{"compound": "diniobium nitride", "space_group": "P-31m, trigonal", "system": "vacancy-mediated Ir diffusion, on Nb's site, paired with a vacancy of Nb", "method": "r2SCAN meta-GGA", "remark": "not checked against measurements", "solute–vacancy binding energy (positive = attractive) [eV]": 0.54}
{"compound": "MoC", "space_group": "P-6m2", "system": "Ti migration by the vacancy mechanism, on Mo's site, paired with a vacancy of Mo", "method": "RPBE on r2SCAN geometries", "remark": "not checked against measurements", "solute–vacancy binding energy (positive = attractive) [eV]": 0.29}
{"compound": "tantalum diboride", "space_group": "P6/mmm, hexagonal", "system": "vacancy-mediated Zr diffusion, on Ta's site, paired with a vacancy of Ta", "method": "RPBE on r2SCAN geometries", "remark": "not checked against measurements", "solute–vacancy binding energy (positive = attractive) [eV]": 0.00}
{"compound": "Al1 Ir1", "space_group": "Pm-3m, cubic", "system": "vacancy-mediated Co diffusion, on Al's site, paired with a vacancy of Al", "method": "r2SCAN meta-GGA", "remark": "not checked against measurements; the ideal crystal is unstable in this method", "solute–vacancy binding energy (positive = attractive) [eV]": -0.18}
{"compound": "Al1 Os1", "space_group": "Pm-3m, cubic", "system": "vacancy-mediated Ag diffusion, on Al's site, paired with a vacancy of Al", "method": "PBEsol on r2SCAN geometries", "remark": "not checked against measurements; in the lowest pair an atom of Os has filled the Al vacancy and left its own site empty", "solute–vacancy binding energy (positive = attractive) [eV]": 0.60}
{"compound": "pentatitanium trisilicide", "space_group": "P63/mcm, hexagonal", "system": "vacancy-mediated Ga diffusion, on Ti's site, paired with a vacancy of Ti", "method": "r2SCAN meta-GGA", "remark": "not checked against measurements", "solute–vacancy binding energy (positive = attractive) [eV]": 0.22}
{"compound": "niobium diboride", "space_group": "P6/mmm, hexagonal", "system": "vacancy-mediated Ca diffusion, on Nb's site, paired with a vacancy of Nb", "method": "optB86b-vdW on r2SCAN geometries", "remark": "not checked against measurements", "solute–vacancy binding energy (positive = attractive) [eV]": 0.02}
{"compound": "trimolybdenum silicide", "space_group": "Pm-3n, cubic", "system": "vacancy-mediated Co diffusion, on Mo's site, paired with a vacancy of Mo", "method": "r2SCAN meta-GGA", "remark": "not checked against measurements", "solute–vacancy binding energy (positive = attractive) [eV]": 0.20}
{"compound": "nickel monosilicide", "space_group": "Pnma, orthorhombic", "system": "vacancy-mediated Rh diffusion, on Ni's site, paired with a vacancy of Ni, axes b < a < c", "method": "RPBE on r2SCAN geometries", "remark": "not checked against measurements", "solute–vacancy binding energy (positive = attractive) [eV]": 0.03}
{"compound": "rhodium silicide", "space_group": "Pnma, orthorhombic", "system": "vacancy-mediated Sc diffusion, on Rh's site, paired with a vacancy of Rh, axes b < a < c", "method": "PBEsol on r2SCAN geometries", "remark": "not checked against measurements", "solute–vacancy binding energy (positive = attractive) [eV]": 0.43}
{"compound": "zirconium carbide", "space_group": "Fm-3m, cubic", "system": "vacancy-mediated Mn diffusion, on C's site, paired with a vacancy of C", "method": "optB86b-vdW on r2SCAN geometries", "remark": "not checked against measurements", "solute–vacancy binding energy (positive = attractive) [eV]": 0.42}
{"compound": "Al3 Ni2", "space_group": "P-3m1, trigonal", "system": "vacancy-mediated Nb diffusion, on Al's site, paired with a vacancy of Al", "method": "optB86b-vdW on r2SCAN geometries", "remark": "not checked against measurements; a lower resting form in this method isn't counted; a structure wasn't relaxed in its final electronic state", "solute–vacancy binding energy (positive = attractive) [eV]": 0.34}